formula; symmetry; case; theory; remark; result
the gas-phase reaction Cu(dmae)2 → Cu(dmae) + dmae; -; dmae: 2-dimethylaminoethoxo; PBE0-D3(BJ); not checked against measurements; "bond dissociation enthalpy (BDE) at 298 K 344.5 kJ/mol; entropy of reaction, ΔS_rxn (T = 298 K, P = 1 bar) 222 J/(mol K)"
amorphous InGaZnO4 of low density (5.53 g/cm³); -; "In atom (with a share of the trapped electrons; neighbours O at 2.12, 2.26, 2.29 and 2.48 Å; nearest metal In at 2.89 Å; 1.85 Å from the defect) at an O vacancy (charge 0; the missing O was bonded to 2 In and 1 Ga; nearest metals In at 1.9 Å, In at 2.0 Å, Ga at 2.9 Å, Zn at 3.9 Å and Zn at 4.0 Å)"; DFT-r2SCAN; "not checked against measurements; a learned potential made the glass; with the core hole its sign may differ"; "initial-state In 1s core-level binding energy shift relative to the In average in the defect-free film 0.45 eV; defect-induced initial-state shift in the In 1s binding energy of the same atom 0.10 eV"
amorphous Al2O3 with 7.2×10¹⁴ OH/cm²; -; "reaction C6H13S* + H* → HexSH at a full inhibitor layer of hexanethiol (bound by HexSH + OH* → C6H13S* + H2O; 4.5 per nm²), 1.11 nm² surface unit cell"; transition-state theory on rev-vdW-DF2//r²SCAN+rVV10; "r2SCAN+rVV10 missed its lab check on layers' densities and losses; one patch of a glass that a learned potential made; the slab has a lower form"; "Arrhenius Ea of the forward reaction at 250 °C 0.97 eV; log10 of the forward rate coefficient in s⁻¹ at 250 °C 4.0; log10(k_rev/s⁻¹) at 250 °C 6.3; Arrhenius desorption energy E_des of the gaseous product, T = 250 °C 1.38 eV; log10 of the rate coefficient for desorption of the gaseous product in s⁻¹ at 250 °C 6.0"
(Mg, Hf)-codoped wurtzite AlN (12.5% and 12.5% of cation sites, respectively) with the dopants ordered into continuous columns parallel to c; -; Al36Mg6Hf6N48 supercell, zero stress; r²SCAN+rVV10; -; "density (ρ) 4.455 g/cm3; effective polar phonon wavenumber perpendicular to c 637 cm^-1; effective frequency of polar phonons polarised along c 508 cm^-1"
reaction Ru(Me-amd)2(CO)2* → Ru(CH3NC(CH3)NCH2)(Me-amd)(CO)2* + H* on Ru(0001) precovered with 5.0 H per nm²; -; 1.59 nm² cell, Me-amd: N,N'-dimethylacetamidinate; rev-vdW-DF2; "this method missed its lab check on clean surfaces' barriers; the search may have missed a lower arrangement of the layer"; "intrinsic activation energy of the surface step, from the adsorbed reactant 0.68 eV; energy of the activated complex relative to the reactant in the gas phase -2.95 eV; transition-state destabilization relative to the clean surface, both energies referenced to the gas (positive = less stable) 0.05 eV"
H2O on non-crystalline SiO2 with 4.1 F per nm²; -; molecular adsorbate, areal density 0.69 nm⁻²; CCSD(T)-corrected RPA+rSE//r²SCAN+rVV10; "not checked against measurements; one small patch, and a learned potential made the glass; the surface is metastable, as it has a lower form"; Ead (negative values indicate attraction to the surface) -0.32 eV
Si(nPr)(OMe)3 adsorbed on amorphous Si2N2O with 1.7 NH2, 3.4 OH and 3.4 NH per nm²; -; molecular adsorbate, areal density 0.85 nm⁻²; RPBE-D3//r²SCAN+rVV10; "not checked against measurements; one small patch, and a learned potential made the glass; the surface is metastable, as it has a lower form"; Ead (negative values indicate attraction to the surface) -0.90 eV
clean Mo(110) vs. amorphous SiO2 with 4.1 OH/nm²; -; initial uptake of methoxo(methyl)bis(methylcyclopentadienyl)hafnium with no inhibitor, gas-phase precursor at a pressure of 10 Pa; transition-state theory on r²SCAN+rVV10 (no better than guessing on published processes); "this method missed its lab check on sticking probabilities; first steps on ideal surfaces, not a film's selectivity; one patch of a glass that a learned potential made; the reference surface relaxed to a lower form; the slab has a lower form; this approach missed its lab check on selectivity; uptake on Mo(110) may be too high"; "log10 of the Mo(110)/SiO2 uptake rate ratio at 150 °C 0.1; log10 of the Mo(110)/SiO2 uptake rate ratio at 250 °C 0.8; log10 of the Mo(110)/SiO2 uptake rate ratio at 350 °C 1.8"
t-ZrO2 (101) slab in vacuum (P42/nmc, 5 cation layers); -; ε∥ = -3% (biaxial), both faces clean, (hkl) in the 3.6 × 3.6 × 5.2 Å setting; one-shot HSE06 on r²SCAN+rVV10 orbitals and geometries; "not checked against measurements; the k-mesh can miss a band edge"; electron affinity from the bulk CBM, averaged over both surfaces 2.62 eV
beta-Ga2O3; C2/m; Ge on Ga's site next to a vacancy of Ga, charge 0, spin 1, on the Ga site with 4 O at a mean 1.84 Å and the Ga site with 4 O at a mean 1.84 Å, about C2h symmetry, nucleus: O with 4 Ga at 1.88 to 2.10 Å, 2.74 Å from the atom with the most spin, mean of 4 alike; DFT-HSE06; -; integrated p spin density inside the atomic PAW sphere 0.021 electrons
asymmetric Σ3 (55-1)/(117) grain boundary with a [1-10] tilt axis in bcc Mo; -; -; DFT-r2SCAN; this method missed its lab check; "interfacial energy of the grain boundary 1.612 J/m^2; ΔV/A 0.19 Å"
gaseous Sn(OtBu)2; -; name: bis(tert-butoxo)tin; binary-encounter-Bethe (BEB) theory on Hartree-Fock orbitals with an ωB97M-V threshold; not checked against measurements; "⟨σ_ion v⟩ for Maxwellian electrons at kT_e = 2 eV 5.3e-16 m³/s; ⟨σ_ion v⟩ for Maxwellian electrons at kT_e = 3 eV 4.5e-15 m³/s; ⟨σ_ion v⟩ for Maxwellian electrons at kT_e = 5 eV 3.1e-14 m³/s; ⟨σ_ion v⟩ for Maxwellian electrons at kT_e = 10 eV 1.8e-13 m³/s"
H on Se's site in free-standing monolayer GaSe; -; -; rev-vdW-DF2; such values missed their lab check; "(+/0) level relative to the valence band maximum 0.96 eV; donor ionization energy (+/0) 0.90 eV; vacuum-referenced (+1/0) charge transition level -5.05 eV; acceptor ionization energy (0/-) 1.17 eV; (0/-) level's depth below the conduction band minimum 0.69 eV; vacuum-referenced (0/-1) charge transition level -4.85 eV"
reaction SiH2I2* → SiHI2* + H* on Si-terminated ZrSi2(021) (axes c < a < b); -; -; r²SCAN+rVV10//rev-vdW-DF2; "the same calculation in rev-vdW-DF2 missed its lab check; no saddle, as the path falls straight to the products; further bonds break past the saddle"; "barrier along the proposed path, relative to the adsorbed reactant 0.07 eV; apparent activation energy along the proposed path, relative to the reactant in the gas phase -0.58 eV"
Cu2O(100) with 5.6 bridging OH per nm² (a model of copper's native oxide); -; reaction OH* + BuSH → SBu* + H2O (BuSH = butanethiol), 1.43 nm² cell; HSE06-D3(BJ)//r²SCAN+rVV10; "not checked against measurements; the gaseous product is hardly bound there"; ΔE, separated reactants → adsorbed products -0.81 eV
the reaction CH3CH2CHC* → CH3CHCHC* + H* on Al-terminated Al3Ti(110); -; -; r²SCAN+rVV10//rev-vdW-DF2; the same calculation in rev-vdW-DF2 missed its lab check; intrinsic activation energy of the surface step, from the adsorbed reactant 1.33 eV
fluorinated bixbyite In2O3(111) with 3.4 μ-F per nm², after each of 1.7 O per nm² was exchanged for 2 F; -; reaction O(surface) + F2(g) → 2 F(surface) + 1/2 O2(g), surface unit cell of 1.78 nm²; HSE06//r²SCAN+rVV10; not checked against measurements; average ΔE of reaction over the coverage range from zero to the present coverage -4.42 eV
amorphous In-Ga-Zn-O (In:Ga:Zn = 2:1:2); -; "O atom (neighbours Ga at 1.86 Å (which has 4 O), Zn at 2.11 Å (4 O), Zn at 2.30 Å (5 O), In at 2.39 Å (6 O); 2.46 Å from the defect) at interstitial H (charge 0; as H on metal; nearest metals Zn at 1.7 Å, Ga at 2.0 Å, In at 2.9 Å, In at 3.0 Å and Ga at 3.2 Å)"; DFT-r2SCAN; "a learned potential made the glass; the structure isn't a minimum in HSE06; this form is never the stable one in HSE06"; "¹⁷O isotropic hyperfine coupling constant -38.8 MHz; ¹⁷O hyperfine principal value (smallest in magnitude) -12.0 MHz; ¹⁷O hyperfine principal value (intermediate in magnitude) -12.6 MHz; principal value of A(¹⁷O) with the largest magnitude -91.8 MHz"
cyclo[CCH2CH2CHCHCH2CH2CH] adsorbed on Ir(111) precovered with 5.0 O per nm²; -; 1.61 nm² cell; optB88-vdW//rev-vdW-DF2; the same calculation in rev-vdW-DF2 missed its lab check on clean surfaces; formation energy ΔEf with respect to gaseous CH4 and H2 6.49 eV
gaseous SF; -; name: sulfur monofluoride; binary-encounter-Bethe (BEB) theory on Hartree-Fock orbitals with an ωB97M-V threshold; -; peak electron-impact total ionization cross section (TICS) 4.11 Å²
bare W(110); -; "bis(tert-butylimido)bis(dimethylamido)molybdenum adsorbed on a full inhibitor layer of butanethiol (bound by BuSH → C4H9* + S* + ½ H2; 2.7 per nm²), 1.48 nm² cell"; r²SCAN+rVV10; the inhibitors move aside, over an unknown barrier; "d_min(H_molecule–H_inhibitor) 2.11 Å; precursor Mo height above the top non-hydrogen atom of the undisturbed layer 1.9 Å; Bader net charge of the adsorbate -0.02 e"
GaAs(110) (clean surface); -; "surface Ga atom (bonded to 3 As, and to N of the adsorbate; 0.1 Å below the adsorbate-free surface's top heavy atom; one of 2 alike) beside the adsorbed product of the step Hf(NMe2)4 → Hf(NMe2)3* + NMe2*, adsorbed at an areal density of 0.74/nm²"; PBEsol ΔSCF on r²SCAN+rVV10 geometries; "its lab check passed, but had no case like this; its calibration, in a metal, may not carry over; the product may have lower forms"; gallium 2p3/2 ionisation energy referred to the adsorbate-free surface's vacuum level after calibration against a single measured line 1121.44 eV
missing O atom near the interface of amorphous SiO2 with amorphous InGaZnO4, atomistic model 2; -; 2.3 Å deep in a-InGaZnO4, measured from interface 1; DFT-HSE06; "one site in one model; one charge is only metastable; the defect moves or rebonds away from this site; an unsure charge correction; a lower structure may be missing; this method missed its lab check"; (+2/+1) charge transition level above the a-InGaZnO4 VBM 4.73 eV
formation of [Ni(C3H2O4)2(H2O)2]²⁻ from [Ni(C3H2O4)(H2O)4] and C3H2O4²⁻ with release of 2 H2O in aqueous solution; -; ligand, in any protonation state: malonate; PBE0-D3(BJ)/SMD//B3LYP-D4 with 12 explicit outer waters; "the same calculation in ωB97M-V/SMD missed its lab check; the method's mean absolute error on like measurements is 2.2 log units"; log10 of the stability constant at 25 °C 3.5